Computed values

O5SW2 (P4mm) was studied in DFT-PBEsol (remark: doubtful: it relaxed to a cell whose proportions differ from the given one's by over 8%), where its calculated band-gap energy equals 0.42 eV.
Within PBEsol+DMFT, Fe2CoNiB4 (Amm2) is found to have a calculated band-gap energy of 0.00 eV.